| crystal | case | theory | remark | initial-state Zn 1s binding-energy shift (relative to its element's mean in the defect-free film) [eV] | initial-state Zn 1s binding-energy shift (relative to the same atom without the defect) [eV] |
|---|---|---|---|---|---|
| reduced-density amorphous InGaZnO4 (ρ = 5.53 g cm⁻³) | Zn atom (bonded to 4 O; 2.40 Å from the defect) at interstitial H (charge +1; as a hydroxyl; nearest metals Zn at 2.4 Å, In at 2.6 Å, In at 2.7 Å, Ga at 2.9 Å and In at 3.4 Å) | r²SCAN | not checked against measurements; a learned potential made the glass; includes a lasting rearrangement of the glass; without the cell's charged background, about 0.2 eV higher per unit of positive charge; with the core hole its sign may differ | 0.44 | -0.09 |
| a-In–Ga–Zn–O with cation ratio In:Ga:Zn = 1:1:4 | Zn atom (bonded to 4 O; 3.83 Å from the defect) at an O vacancy (charge 0; the missing O was bonded to 1 Ga and 3 Zn; nearest metals Zn at 1.5 Å, Ga at 1.6 Å, Zn at 2.2 Å, Zn at 2.6 Å and Zn at 2.8 Å) | r²SCAN | not checked against measurements; a learned potential made the glass; includes a lasting rearrangement of the glass; with the core hole its sign may differ | -0.03 | -0.06 |
| a-In–Ga–Zn–O with cation ratio In:Ga:Zn = 1:1:2 | Zn atom (bonded to 4 O; 3.62 Å from the defect) at an O vacancy holding one H (charge +1; as H on metal; the missing O was bonded to 2 In and 2 Zn; nearest metals Zn at 1.8 Å, In at 2.1 Å, In at 2.3 Å, Zn at 2.5 Å and In at 3.1 Å) | r²SCAN | not checked against measurements; a learned potential made the glass; without the cell's charged background, about 0.2 eV higher per unit of positive charge; with the core hole its sign may differ | 0.32 | 0.03 |
| indium zinc oxide (amorphous, 1 In per 5 Zn) | Zn atom (bonded to 4 O; 3.11 Å from the defect) at interstitial H (charge +1; as a hydroxyl; nearest metals Zn at 2.4 Å, In at 2.8 Å, Zn at 2.8 Å, Zn at 2.8 Å and In at 2.9 Å) | r²SCAN | not checked against measurements; a learned potential made the glass; includes a lasting rearrangement of the glass; without the cell's charged background, about 0.2 eV higher per unit of positive charge; with the core hole its sign may differ | -0.17 | -0.04 |
| a-In–Ga–Zn–O with cation ratio In:Ga:Zn = 3:1:1 | Zn atom (bonded to 5 O; 3.83 Å from the defect) at interstitial H (charge -1; as a hydroxyl; nearest metals In at 2.5 Å, Zn at 2.7 Å, In at 2.7 Å, In at 2.8 Å and In at 3.1 Å) | r²SCAN | not checked against measurements; a learned potential made the glass; it may ionize in a larger cell; metals trap two of the electrons, and in HSE06 such forms are almost never as stable as charge +1; includes a lasting rearrangement of the glass; without the cell's charged background, about 0.2 eV higher per unit of positive charge; with the core hole its sign may differ | 0.17 | 0.03 |
| a-In–Ga–Zn–O with cation ratio In:Ga:Zn = 5:1:6 | Zn atom (bonded to 6 O; to 5 O without the defect; 3.54 Å from the defect) at an O vacancy (charge 0; the missing O was bonded to 2 In, 1 Ga and 1 Zn; nearest metals Ga at 1.6 Å, In at 1.8 Å, Zn at 2.3 Å, In at 2.7 Å and In at 3.5 Å) | r²SCAN | not checked against measurements; a learned potential made the glass; with the core hole its sign may differ | -0.24 | -0.05 |
| amorphous In-Ga-Zn oxide (In:Ga:Zn = 3:1:2) | Zn atom (bonded to 5 O; to 4 O without the defect; 2.76 Å from the defect) at an O vacancy (charge +2; the missing O was bonded to 3 In and 1 Zn; nearest metals In at 2.4 Å, In at 2.5 Å, In at 2.6 Å, Zn at 2.8 Å and In at 3.5 Å) | r²SCAN | not checked against measurements; a learned potential made the glass; without the cell's charged background, about 0.2 eV higher per unit of positive charge; with the core hole its sign may differ | 0.33 | 0.29 |
| a-In–Ga–Zn–O with cation ratio In:Ga:Zn = 1:3:2 | Zn atom (bonded to 4 O; 3.17 Å from the defect) at an O vacancy holding one H (charge -1; as H on metal; the missing O was bonded to 2 In, 1 Ga and 1 Zn; nearest metals In at 2.0 Å, In at 2.2 Å, Ga at 2.2 Å, Zn at 2.3 Å and Ga at 3.5 Å) | r²SCAN | not checked against measurements; a learned potential made the glass; metals trap two of the electrons, and in HSE06 such forms are almost never as stable as charge +1; without the cell's charged background, about 0.2 eV higher per unit of positive charge; with the core hole its sign may differ | -0.12 | -0.07 |
| indium zinc oxide (amorphous, 1 In per 1 Zn) | Zn atom (neighbours O at 1.93, 1.97 and 2.20 Å; H at 1.59 Å; nearest metal Zn at 2.78 Å; 1.59 Å from the defect) at an O vacancy holding one H (charge -1; as H on metal; the missing O was bonded to 2 In and 1 Zn; nearest metals In at 1.6 Å, In at 1.8 Å, Zn at 2.3 Å, In at 3.2 Å and In at 3.3 Å) | r²SCAN | not checked against measurements; a learned potential made the glass; the structure isn't a minimum in HSE06; it may ionize in a larger cell; metals trap two of the electrons, and in HSE06 such forms are almost never as stable as charge +1; without the cell's charged background, about 0.2 eV higher per unit of positive charge; with the core hole its sign may differ | 0.86 | 0.76 |
| a-In–Ga–Zn–O with cation ratio In:Ga:Zn = 4:2:3 | Zn atom (bonded to 3 O; to 4 O without the defect; 2.14 Å from the defect) at an O vacancy (charge 0; the missing O was bonded to 2 In and 2 Zn; nearest metals In at 2.1 Å, Zn at 2.1 Å, Zn at 2.6 Å, In at 3.2 Å and In at 3.5 Å) | r²SCAN | not checked against measurements; a learned potential made the glass; it may ionize in a larger cell; includes a lasting rearrangement of the glass; with the core hole its sign may differ | 0.57 | 1.00 |
| a-In–Ga–Zn–O with cation ratio In:Ga:Zn = 1:3:6 | Zn atom (bonded to 5 O; 3.75 Å from the defect) at an O vacancy holding two H (charge +2; as one H on metal and a hydroxyl; the missing O was bonded to 1 Ga and 3 Zn; nearest metals Ga at 1.7 Å, Zn at 2.0 Å, Zn at 2.1 Å, Zn at 2.4 Å and Ga at 3.3 Å) | r²SCAN | not checked against measurements; a learned potential made the glass; includes a lasting rearrangement of the glass; without the cell's charged background, about 0.2 eV higher per unit of positive charge; with the core hole its sign may differ | -0.29 | 0.24 |
| indium zinc oxide (amorphous, 1 In per 2 Zn) | Zn atom (bonded to 5 O; 3.16 Å from the defect) at an O vacancy holding two H (charge +2; as one H on metal and a hydroxyl; the missing O was bonded to 2 In and 2 Zn; nearest metals Zn at 1.9 Å, In at 2.0 Å, In at 2.3 Å, Zn at 3.0 Å and Zn at 3.5 Å) | r²SCAN | not checked against measurements; a learned potential made the glass; without the cell's charged background, about 0.2 eV higher per unit of positive charge; with the core hole its sign may differ | 0.06 | 0.06 |
| a-In–Ga–Zn–O with cation ratio In:Ga:Zn = 2:1:2 | Zn atom (bonded to 4 O; 3.51 Å from the defect) at an O vacancy holding one H (charge +1; as H on metal; the missing O was bonded to 1 In, 1 Ga and 1 Zn; nearest metals Ga at 1.6 Å, Zn at 2.0 Å, In at 2.4 Å, Zn at 3.5 Å and Zn at 3.7 Å) | r²SCAN | not checked against measurements; a learned potential made the glass; without the cell's charged background, about 0.2 eV higher per unit of positive charge; with the core hole its sign may differ | 0.42 | 0.38 |
| a-In–Ga–Zn–O with cation ratio In:Ga:Zn = 1:2:1 | Zn atom (bonded to 4 O; 3.67 Å from the defect) at an O vacancy (charge 0; the missing O was bonded to 2 Ga and 1 Zn; nearest metals Ga at 1.5 Å, Ga at 1.6 Å, Zn at 2.1 Å, Zn at 3.4 Å and Ga at 3.5 Å) | r²SCAN | not checked against measurements; a learned potential made the glass; with the core hole its sign may differ | 0.42 | -0.03 |
| amorphous In-Zn oxide (In:Zn = 1:3) | Zn atom (bonded to 4 O; 3.88 Å from the defect) at an O vacancy holding two H (charge 0; as two H on metals; the missing O was bonded to 1 In and 3 Zn; nearest metals Zn at 2.1 Å, Zn at 2.1 Å, Zn at 2.3 Å, In at 2.3 Å and Zn at 3.2 Å) | r²SCAN | not checked against measurements; a learned potential made the glass; with the core hole its sign may differ | -0.10 | 0.01 |
| gallium zinc oxide (amorphous, 1 Ga per 5 Zn) | Zn atom (bonded to 4 O; 3.39 Å from the defect) at interstitial H (charge -1; as a hydroxyl; nearest metals Zn at 2.5 Å, Zn at 2.5 Å, Zn at 2.6 Å, Zn at 2.6 Å and Zn at 3.1 Å) | r²SCAN | not checked against measurements; a learned potential made the glass; metals trap two of the electrons, and in HSE06 such forms are almost never as stable as charge +1; includes a lasting rearrangement of the glass; without the cell's charged background, about 0.2 eV higher per unit of positive charge; with the core hole its sign may differ | 0.17 | 0.15 |